r2SCAN predicts that a B interstitial (B<sub>i</sub>) in monoclinic tridymite (SiO<sub>2</sub>) (space group Cc) has a volume that one added B atom takes up of 28.0 Å³ and a change of the cell's net moment with one B atom added of 1 μB.